Calculated properties

A surface Cu atom (bonded to O, and to O of the adsorbate; 0.6 Å below the adsorbate-free surface's top heavy atom) beside intact adsorbed EtOH on pristine Cu$_2$O (111) facet (adsorbed at an areal density of 0.81/nm²) was studied in r2SCAN ΔSCF on r2SCAN+rVV10 geometries (remark: its lab check passed, but had no case like this; another termination may be more stable; the surface is metastable, as it has a lower form; includes a rearrangement of the slab; less sure for a transition metal in a compound), where its Cu 2p3/2 core-level shift with respect to the substrate line equals 0.30 eV, its Cu 2p3/2 core-level shift excluding final-state screening, relative to the same line of the substrate equals -0.20 eV and its Cu 2p3/2 core-level shift from the substrate line (final-state part only) equals 0.50 eV.